Simulation summary

When F₂KTl (R3̄m) is calculated with PET-MAD-S 1.6 (machine-learned potential), the lowest Γ-point phonon frequency excluding acoustic modes (imaginary reported as negative) is 40.11 cm-1.

Measurements on unstrained BeSe (zincblende, F-43m) find a smallest direct gap of 5.5 eV (direct gap at zone centre). When BeSe (P42/mnm) (+1% uniaxial strain along [001]) is calculated with PBEsol0, the computed lowest direct band-gap energy E_dir is 4.766 eV, the ΔE vs. the undeformed cell is 0.678 meV/atom and the σ_uniaxial (tensile > 0) is 1.410 GPa.